Computed values

B2GP-PLYP-D3(BJ)//ωB97X-D3(BJ) gives gaseous Fe(O2CH) (name: (formato)iron) (remark: the quartet is spin-contaminated, so the true gap may differ much; a ground state's spin is unsure) a quartet-state electronic energy with respect to the sextet state of 0.55 eV.

r²SCAN-D4//ωB97X-D3(BJ) gives gaseous FeCl2(CO)3⁺ (sextet, cation of: tricarbonyldichloroiron) (remark: a ground state's spin is unsure) a quartet-state electronic energy with respect to the sextet state of -0.34 eV.

r²SCAN-D4//ωB97X-D3(BJ) predicts that gaseous NbCl⁻ (sextet, anion of: niobium monochloride) (remark: a ground state's spin is unsure) has a quartet-state electronic energy with respect to the sextet state of 0.39 eV.

B2GP-PLYP-D3(BJ)//ωB97X-D3(BJ) gives gaseous Mo(acac) (name: (acetylacetonato)molybdenum) (remark: the quartet is spin-contaminated, so the true gap may differ much; a ground state's spin is unsure) a quartet-state electronic energy with respect to the sextet state of 0.10 eV.

r²SCAN-D4//ωB97X-D3(BJ) predicts that gaseous OsBr2⁺ (sextet, cation of: osmium dibromide) has a quartet-state electronic energy with respect to the sextet state of 0.20 eV.

B2GP-PLYP-D3(BJ)//ωB97X-D3(BJ) gives gaseous WH2⁺ (sextet, rearranged, cation of: tungsten dihydride) a quartet-state electronic energy with respect to the sextet state of 0.21 eV.

B2GP-PLYP-D3(BJ)//ωB97X-D3(BJ) gives gaseous FeOCl (name: chlorooxoiron) (remark: the quartet is spin-contaminated, so the true gap may differ much; a ground state's spin is unsure) a quartet-state electronic energy with respect to the sextet state of 0.66 eV.

PBE0-D3(BJ)//ωB97X-D3(BJ) gives gaseous FeOF2⁻ (sextet, anion of: difluorooxoiron) (remark: the quartet is spin-contaminated, so the true gap may differ much) a quartet-state electronic energy with respect to the sextet state of 0.41 eV.